## initially bare Si0.5Ge0.5(100), with buckled dimers (p(2×2)), after adsorbing 6.5 Br per nm², removal of one surface atom as SiBr4(g), 1.23 nm² supercell
HSE06//r2SCAN+rVV10 results
remark: not checked against measurements; an upper bound; one random arrangement of the alloy
ΔE_rem (minimum over sites found, any ligands supplied by the surface): 3.35 eV

## vapor-phase elimination of atomic Cl from GeCl(NH₂)₃ to give Ge(NH₂)₃
B2GP-PLYP-D3(BJ)//ωB97X-D3(BJ) results
remark: not checked against measurements
bond cleavage energy at 0 K: 4.24 eV